Compound  Symmetry  Theory  Remark  Result
triclinic SrV4O10  P-1, triclinic  r2SCAN+U  the magnetic order is undecided  largest local moment 0.66 μB; magnetic polarization J 0.12 T; energetic preference for ferromagnetism over the lowest-lying alternative ordering 0.0 meV per magnetic atom
hexagonal CsNb5W4Si18N36  P-6, hexagonal  r²SCAN  -  largest local moment 0.15 μB; Fermi-level spin polarization magnitude 6 %
rhombohedral UZrN2  R-3m, rhombohedral  r²SCAN  -  largest local moment 1.64 μB; magnetic polarization J 0.46 T; Fermi-level spin polarization magnitude 11 %; energetic preference for ferromagnetism over the lowest-lying alternative ordering 13 meV per magnetic atom
triclinic Sr7CuTa4V4O24  P1, triclinic  r2SCAN+U  -  largest local moment 1.48 μB; magnetic polarization J 0.17 T; energetic preference for ferromagnetism over the lowest-lying alternative ordering 2 meV per magnetic atom